Calculated properties

Ga dangling bond back-bonded to three N atoms near the interface of SiO<sub>2</sub> on the polar faces of GaN, in the GaN, 0.6 Å away from interface 1 with SiO<sub>2</sub>, gallium face (0001) by DFT-HSE06 (remark: one site in one model; shallow levels aren't counted) → charge state with minimum formation energy at the GaN VBM 1 e, stable charge state at the CBM of GaN 0.00 e
N vacancy near the Si<sub>3</sub>N<sub>4</sub>/GaN interface, polar faces of GaN, GaN(000-1)/a-Si<sub>3</sub>N<sub>4</sub>, N face, interface 2, 1.4 Å into a-Si<sub>3</sub>N<sub>4</sub>, site coordinated by 3 Si by DFT-r2SCAN (remark: one site in one model; shallow levels aren't counted) → charge state with minimum formation energy at the GaN VBM 1 e, stable charge state at the CBM of GaN -1 e